Simulation summary

Compound; Symmetry; Functional; Remark; Mixing energy relative to LiBi and LiMg in the P4/mmm structure [meV/atom]
Li₄Mg₃Bi; Im3̄m; RPBE; doubtful: the cell and its end members may not have kept one structure; -52.87